DFT results

Crystal	Symmetry	Method	Heat of formation [eV per atom]
Sb2Zn	P41212, no. 92	DFT-HSE06	-0.11
B5C3Nd2	Amm2, no. 38	DFT-r2SCAN	-0.43
ordered Hf0.5Zr0.5N	R-3m, no. 166	DFT-r2SCAN	-1.94
BaBi4Cu3LaTh	Cc, no. 9	r2SCAN+rVV10	-0.65
Y3InTe2	Immm	r2SCAN+rVV10	-1.27
Ag2Ba2KLiPo2Te4	Pmmn, no. 59	r2SCAN+rVV10	-1.07
LiNbO6W	R3, no. 146	DFT-r2SCAN	-2.58
ordered InAs0.875P0.125	F-43m, no. 216	r2SCAN+rVV10	-0.36
SrHf3S6	C2/m	r2SCAN+rVV10	-1.95
Au3La3Sb4	I-43d, no. 220	DFT-r2SCAN	-1.09
Nb17O16Tc8V6	P4mm, no. 99	DFT-r2SCAN	-1.60
InO8SbSn2	C2/m, no. 12	DFT-r2SCAN	-1.79